Simulation summary

Task: estimate the optB86b-vdW result for CuInPd in P21/m.
Answer: near-Fermi-level density of states (DOS, window half-width ≈ 0.2 eV) 0.271 states/eV per atom